Computed values

At the r2SCAN molecular dynamics level, the S primary knock-on atom (PKA) in MoS2 (moly disulfide) (2H, PKA with 3 Mo neighbours, 150 atoms, T = 0 K, r2SCAN+rVV10 lattice, ≈3° from one bond vector, heading into that neighbour, 3° from the closest bond vector, θc = 47°, passing 0.1 Å from the Mo atom 2.4 Å ahead, one run with E_PKA = 24.8 eV) shows a kinetic energy of the primary knock-on atom at 444.8 fs of 0.22 eV and a kinetic energy of the primary knock-on atom at 661.67 fs of 0.03 eV.
According to r2SCAN molecular dynamics, the O primary knock-on atom (PKA) in InGaZnO4 (indium gallium zinc oxide) (layered, Ga/Zn-ordered structure, axes b < a < c, bonded to 2 Ga and 2 Zn, 182-atom cell at 0 K, kicked about 3° off [-100], 58° from pointing at a bonded neighbour, on a line that passes 0.5 Å from the Ga atom 3.9 Å ahead, one trajectory after a recoil of 24.8 eV) (remark: may be off, as a trajectory didn't conserve energy well) has a kinetic energy of the primary knock-on atom at 314.54 fs of 0.05 eV and a kinetic energy of the primary knock-on atom at 468.28 fs of 0.05 eV.